Computed values

cubic SnZnTi6 (space group Pm-3, #200), same cell size and shape as Ti6ZnGa
functional: r²SCAN
calculated energy gap: 0.00 eV

rhombohedral ordered Sn0.5Ge2.5C (space group R3m, #160), +1.5% equibiaxial strain in (0001), other strain components zero
functional: TM
calculated energy gap: 0.00 eV

cubic HgK2Se (space group Fm-3m, #225)
functional: rSCAN
calculated energy gap: 2.09 eV

Zn2Hg4Se5Te (space group P3m1)
functional: r2SCAN+SOC
calculated energy gap: 0.00 eV

tetragonal TiGeAs (space group P4/nmm, #129)
functional: HSE
calculated energy gap: 0.00 eV

cubic PdRhAs (space group F-43m, #216)
functional: HSE
calculated energy gap: 0.00 eV

rhombohedral W5Ti2 (space group R-3m, #166)
functional: HSE
calculated energy gap: 0.00 eV

monoclinic Mg2As2S4BrCl (space group Cm, #8)
functional: vdW-DF-cx
calculated energy gap: 1.61 eV

HfPt (space group P21/m)
functional: r²SCAN
calculated energy gap: 0.00 eV

η-AuSn4 (space group Ccce), +1.6% biaxial strain in the (010) plane
functional: GGA-PBEsol
calculated energy gap: 0.00 eV

monoclinic HgCu2SiSeS2Te (space group Cm, #8), uniaxial strain ∥ [100]: -1.5%, transverse dimensions constant
functional: TPSSh
calculated energy gap: 1.01 eV

tetragonal AuAgRu4Y6 (space group I4/mmm, #139)
functional: vdW-DF3-opt1
calculated energy gap: 0.00 eV

Ag2InBS4 (space group I-4), +1% biaxial strain in the (001) plane
functional: HSE
calculated energy gap: 2.17 eV

monoclinic Nb4CN3 (space group Pm, #6)
functional: HISS+SOC
calculated energy gap: 0.00 eV

monoclinic Au3FrS2 (space group C2/m, #12)
functional: r²SCAN
calculated energy gap: 2.44 eV

rhombohedral CuLuO2 (space group R-3m, #166)
functional: HSE
calculated energy gap: 3.86 eV